ordered LaP0.25As0.75 (space group Cmmm) by MGGAC (remark: doubtful: the gap is so narrow that the bands may be inverted) -> average electron effective mass 0.18 m_e
BiLa14Mg (space group P4/mmm), neutral lanthanum vacancy (V_La) (site 4 of 5), 32 atoms/cell by r²SCAN -> average outward movement of the atoms coordinating the defect site -0.155 angstrom, displacement d_max of the most displaced host atom 0.533 angstrom
Ca5LiSnZn5 (space group Imm2) by PET-MAD-S 1.6 (machine-learned potential) -> highest Γ-point phonon frequency of the simulation cell 288.1 cm^-1
CoIr2W (space group Amm2), neutral tungsten vacancy (V_W) (site 2 of 2), 32 atoms/cell by r²SCAN -> density of states N(E) averaged over approximately EF ± 0.4 eV 0.639 states/eV per atom, spin polarization near the Fermi level -13.01 %, maximum local spin moment 1.635 Bohr magnetons
ordered Cd0.6Zn0.4S (space group C2), (100) slab, 8.9 Å thick film by r²SCAN -> CBM depth below vacuum 4.56 eV
HfPt4Sb4Ti2 (space group I-42m), substitutional tantalum impurity at the titanium site (Ta_Ti), 1 of 8 replaced by DFT-LDA -> calculated electronic gap between occupied and empty levels 0.000 eV
Co3Ni6Pd (space group P21/m), substitutional iron impurity at the palladium site (Fe_Pd), 1 of 4 replaced by r²SCAN -> density of states N(E) averaged over approximately EF ± 0.4 eV 0.928 states/eV per atom, spin polarization near the Fermi level -70.07 %, total magnetization of the cell 43.68 Bohr magnetons, maximum local spin moment 3.224 Bohr magnetons
D019 Co3W (space group P63/mmc), substitutional niobium impurity at the tungsten site (Nb_W), 1 of 6 replaced by vdW-DF-cx (remark: doubtful: it includes the strain energy of another functional's geometry) -> energy of substitution -0.50 eV
HgPb3Sn2Te6 (space group P-1), substitutional antimony impurity at the tellurium site (Sb_Te) (next to 3 Pb and 3 Sn), 1 of 18 replaced by DFT-LDA (remark: doubtful: it includes the strain energy of another functional's geometry) -> energy of substitution 0.89 eV
Ag4Ba (space group Fmmm) by r²SCAN -> density of states N(E) averaged over approximately EF ± 0.4 eV 0.305 states/eV per atom
AlIn2Rh (space group Pnma) by r²SCAN -> formation energy -0.36 eV atom⁻¹
BCaNRu (space group P4/nmm), (100) slab, 7.1 Å thick film by HSEsol -> calculated band gap Eg 0.00 eV
Mo2Ru3W (space group P-6m2), neutral molybdenum vacancy (V_Mo), 54 atoms/cell by GGA-PBEsol -> density of states N(E) averaged over approximately EF ± 0.4 eV 0.952 states/eV per atom
Ta3NbPt5 (space group Imm2) by PET-OMat-S (machine-learned potential) -> atomic volume 16.6 Å3/atom
AlAs8Ga4In3 (space group Pm) by HSE -> atomic volume 24.9 Å3/atom
CrRh5 (space group Cmmm) by r²SCAN -> length of lattice vector a 3.784 angstrom, unit-cell edge length b 11.39 angstrom, lattice constant c 3.788 angstrom, crystal density 11.52 g/cm³, average distance from each atom to its closest neighbor 2.663 angstrom, shortest interatomic distance 2.657 angstrom